Computed values

* ZrRuAs (space group P-62m), r2SCAN structure: r2SCAN + Boltzmann transport with a constant mean free path (remark: this method missed its lab check; so anisotropic that a polycrystal's value can lie far from the mean) initial slope dρ_H/dB of the ordinary Hall resistivity for B ∥ a at 295 K (negative if electron-like) -0.494 ×10⁻¹⁰ m³/C, R_H (ordinary, B → 0, B ∥ c, T = 295 K, negative if electron-like) 21.2 ×10⁻¹⁰ m³/C, directional mean of the ordinary Hall coefficient for ω_cτ ≪ 1 at 295 K (R_H < 0 for electrons) 6.73 ×10⁻¹⁰ m³/C
* L12 Ni₃Ge (space group Pm-3m), at the r2SCAN equilibrium geometry: PBEsol + Boltzmann transport with a constant relaxation time (remark: the same calculation in r2SCAN missed its lab check on Hall coefficients for a constant mean free path; the mean Hall coefficient's sign depends on the scattering that is assumed) initial slope dρ_H/dB of the ordinary Hall resistivity at 295 K (negative if electron-like) -10.2 ×10⁻¹⁰ m³/C
* Y₅Si₃C (space group P6₃/mcm), at the r2SCAN equilibrium geometry: PBEsol + Boltzmann transport with a constant relaxation time (remark: the same calculation in r2SCAN missed its lab check on Hall coefficients for a constant mean free path; so anisotropic that a polycrystal's value can lie far from the mean) initial slope dρ_H/dB of the ordinary Hall resistivity for B ∥ a at 295 K (negative if electron-like) 10.1 ×10⁻¹⁰ m³/C, R_H (ordinary, B → 0, B ∥ c, T = 295 K, negative if electron-like) -5.53 ×10⁻¹⁰ m³/C, directional mean of the ordinary Hall coefficient for ω_cτ ≪ 1 at 295 K (R_H < 0 for electrons) 4.87 ×10⁻¹⁰ m³/C
* HfAu (space group P4/nmm), at the r2SCAN equilibrium geometry: HSE06 + Boltzmann transport with a constant relaxation time (remark: the same calculation in r2SCAN missed its lab check on Hall coefficients for a constant mean free path; a component's sign depends on the scattering that is assumed) initial slope dρ_H/dB of the ordinary Hall resistivity for B ∥ a at 295 K (negative if electron-like) -0.519 ×10⁻¹⁰ m³/C, R_H (ordinary, B → 0, B ∥ c, T = 295 K, negative if electron-like) 1.92 ×10⁻¹⁰ m³/C, directional mean of the ordinary Hall coefficient for ω_cτ ≪ 1 at 295 K (R_H < 0 for electrons) 0.293 ×10⁻¹⁰ m³/C
* B2 ScAg, at the r2SCAN equilibrium geometry: LAK + Boltzmann transport with a constant mean free path (remark: the same calculation in r2SCAN missed its lab check) initial slope dρ_H/dB of the ordinary Hall resistivity at 295 K (negative if electron-like) 0.550 ×10⁻¹⁰ m³/C
* SrHgPb (space group P6₃mc), at the r2SCAN equilibrium geometry: LAK + Boltzmann transport with a constant relaxation time (remark: the same calculation in r2SCAN missed its lab check on Hall coefficients for a constant mean free path) initial slope dρ_H/dB of the ordinary Hall resistivity for B ∥ a at 295 K (negative if electron-like) -38.0 ×10⁻¹⁰ m³/C, R_H (ordinary, B → 0, B ∥ c, T = 295 K, negative if electron-like) -112 ×10⁻¹⁰ m³/C, directional mean of the ordinary Hall coefficient for ω_cτ ≪ 1 at 295 K (R_H < 0 for electrons) -62.5 ×10⁻¹⁰ m³/C
* BaPd (space group Cmcm), structure optimized with r2SCAN, axes chosen so that b > c > a: r2SCAN + spin-orbit coupling + Boltzmann transport with a constant mean free path (remark: the same calculation in r2SCAN missed its lab check; the mean Hall coefficient's sign depends on the scattering that is assumed; so anisotropic that a polycrystal's value can lie far from the mean) initial slope dρ_H/dB of the ordinary Hall resistivity for B ∥ a at 295 K (negative if electron-like) 15.2 ×10⁻¹⁰ m³/C, initial slope dρ_H/dB of the ordinary Hall resistivity for B ∥ b at 295 K (negative if electron-like) 102 ×10⁻¹⁰ m³/C, R_H (ordinary, B → 0, B ∥ c, T = 295 K, negative if electron-like) -67.5 ×10⁻¹⁰ m³/C, directional mean of the ordinary Hall coefficient for ω_cτ ≪ 1 at 295 K (R_H < 0 for electrons) 16.5 ×10⁻¹⁰ m³/C
* LaAg2In (space group Fm-3m), r2SCAN structure: PBEsol + Boltzmann transport with a constant relaxation time (remark: the same calculation in r2SCAN missed its lab check on Hall coefficients for a constant mean free path; the lattice has imaginary phonons at 295 K in one or more functionals) initial slope dρ_H/dB of the ordinary Hall resistivity at 295 K (negative if electron-like) 0.230 ×10⁻¹⁰ m³/C